{"formula": "Ba₂TiSnO₆", "sg": "P4/mmm", "xc": "PBEsol", "remark": "doubtful", "average electron effective mass [m₀]": 0.66}
{"formula": "marcasite iron disulfide", "xc": "PBE", "average electron effective mass [m₀]": 1.48}
{"formula": "LaYSc2O6", "sg": "Cm", "xc": "r2SCAN", "average electron effective mass [m₀]": 1.37}
{"formula": "Ge₄InBi₃Te₁₀", "sg": "Pm", "xc": "r2SCAN", "remark": "doubtful: the gap is so narrow that the bands may be inverted", "average electron effective mass [m₀]": 0.89}